Simulation summary

zinc-blende InP (space group F-43m), Mg on In's site next to P on In's site, charge -1, atom: P with 3 P at 2.21 to 2.26 Å, part of the defect by r2SCAN -> Bader charge of P (ground state) -0.02 e, change in the Bader charge of P (from the perfect crystal) 0.80 e
single interstitial P atom in a-Ru50Zr50, initial guess: largest voids, structure relaxed, mean across sites by r2SCAN (remark: a learned potential made the glass) -> Bader charge of P (at rest) -1.25 e, Bader volume of P (at rest) 18.2 Å³, magnetic moment of P (at rest) 0 μB, distance from P to its nearest atom (at rest) 2.30 Å
HfSiO4 (space group I41/amd), N on O's site next to P on Si's site, charge 0, atom: P with 1 N at 1.55 Å and 3 O at 1.57 to 1.58 Å, part of the defect by r2SCAN -> Bader charge of P (ground state) 3.64 e
zinc-blende gallium(III) phosphide, Mg at the Ga position neighboring a P vacancy, charge 0, atom: P with 3 Ga at 2.33 to 2.34 Å and 1 Mg at 2.49 Å, 2.5 Å from the defect by r2SCAN (remark: the vacancy's electrons may be shared out unevenly) -> Bader charge of P (ground state) -1.04 e, change in the Bader charge of P (from the perfect crystal) -0.24 e
Ti (space group P63/mmc), P migration by the interstitial mechanism, at the highest saddle for diffusion in three dimensions, P next to 6 Ti, host Ti displaced off the lattice sites by r2SCAN -> Bader charge of P -1.95 e, Bader volume of P 21.7 Å³
vanadium disilicide (VSi2) (space group P6222, hexagonal), V_Si–P complex, phosphorus with 5 V and 9 Si in its coordination shell by r2SCAN -> Bader charge of P -1.10 e, Bader volume of P 15.6 Å³